DFT results

## amorphous HfO2 with 6.7 OH per nm², reaction [C6H6N]* + Hf(NO3)4 → NO3* + [C6H6N]Hf(NO3)3 at a full inhibitor layer of aniline (bound by aniline + OH* → C6H6N* + H2O; 4.2 per nm²), less one molecule per cell,, 1.19 nm² cell
HSE06-D3(BJ)//r2SCAN+rVV10 results
remark: not checked against measurements; one patch of a glass that a learned potential made
net reaction energy with reactants and products at infinite separation: 0.32 eV